DFT results

crystal	case	theory	remark	computed Δ(E_C − E_V) on doping for the host-like band edges [eV]
SrTiO₃ in the cubic Pm-3m structure with 12.5% of the Ti atoms replaced by Hf (2.1×10²¹ cm⁻³)	periodically repeated neutral dopants, lattice constants fixed at the undoped r2SCAN values, no SOC	LAK on r2SCAN geometries	the same calculation in HSE06 missed its lab check; forms that distort the whole host were lower	0.104
2H-WS₂ (P63/mmc) with 6.25% of the S atoms replaced by I (2.3×10²¹ cm⁻³)	layered crystal in bulk form, neutral dopant superlattice, r2SCAN+rVV10 cell parameters of the undoped host, SOC excluded	r2SCAN on r2SCAN+rVV10 geometries	the same calculation in HSE06 missed its lab check	-0.261